Formula, Case, Functional, Remark, Result
C at the N site near the GaN(0001) interface with Al2O3 on top, "1.5 Å into the GaN from interface 1, the Ga face, (0001), of GaN against Al2O3", HISS, one site in one model; a metastable level in HSE06; includes a wider rearrangement of the stack; its depth differs with its charge; the same calculation in HSE06 missed its lab check, transition level above valence band of GaN (+3/+2) 1.36 eV
V_N–H complex near the SiO2/polar GaN interface, "5.9 Å into the GaN from interface 2, the N face, (000-1), of GaN against SiO2", DFT-HSE06, one site in one model; a metastable level; this method missed its lab check, transition level above valence band of GaN (+1/0) 1.98 eV
N vacancy decorated with 2 H atoms in the interfacial region of Si3N4 on the polar faces of GaN, "1.5 Å into the amorphous Si3N4 from interface 1, the Ga face, (0001), of GaN against Si3N4", DFT-r2SCAN, one site in one model; a metastable level in HSE06; the glass itself may hold the carrier; its rebonding leaves an atom further out short of a bond; the same calculation in HSE06 missed its lab check, transition level above valence band of GaN (0/-1) 1.69 eV
V_O–N complex near the HfO2/GaN(0001) interface, "0.8 Å into the amorphous HfO2 from interface 1, the Ga face, (0001), of GaN against HfO2", DFT-HSE06, one site in one model; includes a wider rearrangement of the stack; this method missed its lab check, transition level above valence band of GaN (+3/+2) 0.67 eV; transition level above valence band of GaN (+2/+1) 0.92 eV; transition level above valence band of GaN (+1/-1) 1.22 eV
a Ga vacancy near the interface of Al2SiO5 on GaN(0001), "3.5 Å into the GaN from interface 1, the Ga face, (0001), of GaN against Al2SiO5", TASK, one site in one model; a metastable level in HSE06; the defect moves or rebonds away from this site; includes a wider rearrangement of the stack; the same calculation in HSE06 missed its lab check, transition level above valence band of GaN (+2/+1) 1.75 eV